Simulation summary

Formula  Space group  Theory  Mixing energy relative to Ba2In2O5 and Sr2In2O5 in the Ima2 structure [meV atom⁻¹]
BaSr3In4O10  No. 1  DFT-PBE  1.750